compound & space group & system & method & remark & conduction-band effective mass [m₀] \\
\hline
tetragonal MgAg$_2$SiTe$_4$ & No. 121 & - & SCAN & - & 0.13 \\
ThOHCl & R-3m & sheet, 1 layer & r2SCAN & - & 3.15 \\
trigonal InGa$_3$Al$_2$N$_6$ & No. 157 & - & r2SCAN & - & 0.22 \\
WMoS3Se & C2/m & sheet, 1 layer & LDA & - & 0.41 \\
Ca3TaN3 & Cmcm & - & BLYP & - & 0.75 \\
OsHBr2Cl4 & C2/m & - & r2SCAN+D3(BJ) & doubtful & 1.44 \\
KIrS2 & R-3m & - & optB86b-vdW & - & 0.40 \\
orthorhombic Au2ZnGeS4 & Pmn21, #31 & - & PBEsol & - & 0.36 \\